Computed values

When Fe2Pt8CoNi5 in I-42m is calculated with DFT (LDA), the density of states within about 0.4 eV of the Fermi level is 1.150 states/eV per atom, the spin polarisation near the Fermi level is -29.37 % and the largest spin moment on one atom is 2.898 μB.
When Hf3ZrN4 in Pm-3m, #221 is calculated with DFT (PBE), the density of states within about 0.4 eV of the Fermi level is 0.298 states/eV per atom.
We ran PBE+rVV10L on a v_C[0] center (next to 3 Si and 1 V) in VWSi2C4 in P3m1, #156 (simulation box of 32 atoms) and found that its density of states within about 0.4 eV of the Fermi level is 0.480 states/eV per atom.
When Co2Ta3Nb3S12 in P321 is calculated with RPBE, the density of states within about 0.4 eV of the Fermi level is 0.468 states/eV per atom.
We ran DFT (PBE) on an O_N center (next to 5 Nb and 1 Ti) in TiNb2CN2 in I4mm, #107 (O doping level: 10%) and found that its density of states within about 0.4 eV of the Fermi level is 0.424 states/eV per atom.
When a P_Te center (site 2 of 5) in Mo4Se3Te5 in Pm, #6 (P doping level: 20%) is calculated with r2SCAN+rVV10, the density of states within about 0.4 eV of the Fermi level is 0.323 states/eV per atom.
We ran DFT (PBEsol) on Hf2TiNiSi8 in Pm, #6 and found that its density of states within about 0.4 eV of the Fermi level is 0.280 states/eV per atom.
When a Bi_Te center (site 2 of 4) in ZrTiPt2Te8 in P2/m, #10 (Bi doping level: 6.25%) is calculated with rev-vdW-DF2, the density of states within about 0.4 eV of the Fermi level is 0.479 states/eV per atom.
We ran DFT (r2SCAN) on a V_Zr[0] center (site 1 of 2) in HfZr2TiSi4 in Pm, #6 (simulation box of 32 atoms) and found that its density of states within about 0.4 eV of the Fermi level is 0.400 states/eV per atom.
We ran DFT (PBEsol) on CoPt2CuAl8 in Cmmm, #65 and found that its density of states within about 0.4 eV of the Fermi level is 0.443 states/eV per atom.
We ran DFT (LDA) on an Al_Ge center (site 3 of 4) in Ge4Si3C3 in Cm, #8 (1 out of 12) and found that its density of states within about 0.4 eV of the Fermi level is 0.200 states/eV per atom.
When BaCaCd4Sb4 in P2/m, #10 is calculated with rSCAN, the density of states within about 0.4 eV of the Fermi level is 0.030 states/eV per atom.
When a Ga_Si center in Pd2SiGe in Pmc2_1, #26 (1 out of 8) is calculated with DFT (PBEsol), the density of states within about 0.4 eV of the Fermi level is 0.263 states/eV per atom.
When a neutral Pt-on-Ge antisite in Pt4GeSi in C2/m (24-atom cell) is calculated with DFT (r2SCAN), the density of states within about 0.4 eV of the Fermi level is 0.366 states/eV per atom.
When a Si_Ga center in GaAlBi2 in P3m1, #156 (biaxial ε∥ = +2% on (0001), 11.1% Si) is calculated with PBE+D3, the density of states within about 0.4 eV of the Fermi level is 0.126 states/eV per atom.
When an Al_Ru[0] center in NbRu2Al in Fm-3m, #225 (simulation box of 32 atoms) is calculated with DFT (r2SCAN) (remark: doubtful), the density of states within about 0.4 eV of the Fermi level is 0.161 states/eV per atom.
We ran DFT (PBEsol) on Li3Ag5 in P3m1 and found that its density of states within about 0.4 eV of the Fermi level is 0.317 states/eV per atom.
We ran DFT (PBE) on a V_C[0] center in Ti4CN3 in Cmmm, #65 (simulation box of 32 atoms) and found that its density of states within about 0.4 eV of the Fermi level is 0.390 states/eV per atom.
When a Sn_Si center in ZnSiSb2 in R3m, #160 (1 out of 13) is calculated with AM05, the density of states within about 0.4 eV of the Fermi level is 0.218 states/eV per atom.
When fcc copper is calculated with DFT (r2SCAN), the density of states within about 0.4 eV of the Fermi level is 0.321 states/eV per atom.
When Co3Tc in Pm-3m, #221 is calculated with WC, the density of states within about 0.4 eV of the Fermi level is 1.480 states/eV per atom, the spin polarisation near the Fermi level is 10.72 %, the largest spin moment on one atom is 0.388 μB and the energy of mixing from Tc and Co in the Fm-3m structure is 79.22 meV/atom.
When a V_Ta[0] center in TaWSe4 in P-6m2, #187 (simulation box of 24 atoms) is calculated with r2SCAN+rVV10, the density of states within about 0.4 eV of the Fermi level is 0.255 states/eV per atom.
We ran DFT (r2SCAN) on CoNi3Si8 in Cmmm, #65 and found that its density of states within about 0.4 eV of the Fermi level is 0.190 states/eV per atom.
When a Ga_Ge center (site 2 of 5) in Ge5Si3C4 in Pm, #6 (Ga doping level: 10%) is calculated with GFN1-xTB (tight binding), the density of states within about 0.4 eV of the Fermi level is 0.113 states/eV per atom.